GGA-PBEsol gives IrRu₃O₈ (space group R3̄) (remark: doubtful: the average over energy may be far from the value at the Fermi level itself, and can even change the other way) an electronic density of states near the Fermi level (within about 0.4 eV) of 0.487 states/eV per atom.
r2SCAN+SOC predicts that Ag₂Ga₃Sn₃ (space group C222) has an electronic density of states near the Fermi level (within about 0.4 eV) of 0.367 states/eV per atom.
r²SCAN predicts that Zn_{Ga} in Sc₄Rh₂Ga (space group R3̄m) (1 in 4) has an electronic density of states near the Fermi level (within about 0.4 eV) of 0.589 states/eV per atom.
HSE predicts that Ge_{Si} (next to 4 Si, 7 Ti and 1 V) in Ti₇VSi₈ (space group Pmmm) (1 in 16) has an electronic density of states near the Fermi level (within about 0.4 eV) of 0.446 states/eV per atom.
GGA-PBEsol predicts that Al₅P₄Sb (space group Cm) (remark: doubtful: it relaxed to a cell whose proportions differ from the given one's by over 8%) has an electronic density of states near the Fermi level (within about 0.4 eV) of 0.064 states/eV per atom.
r²SCAN gives SrNiGe₂ (space group R3̄m) an electronic density of states near the Fermi level (within about 0.4 eV) of 0.325 states/eV per atom.
LAK gives a vanadium atom occupying a Cu lattice site in theta-Al₂Cu (25% V) an electronic density of states near the Fermi level (within about 0.4 eV) of 0.483 states/eV per atom.
r²SCAN gives a neutral Al-on-Nb antisite in TiAlNb2C4 (space group P-1) (32-atom cell) an electronic density of states near the Fermi level (within about 0.4 eV) of 0.184 states/eV per atom.